Computed values

Calculations on a platinum-on-aluminum substitution in Al3GaP4 (space group #215) (alloy with ordered site occupancies) with r²SCAN with HSE06 band edges (remark: a charge may not be stable) yield a highest stable charge of 2 e and a lowest stable charge of -2 e.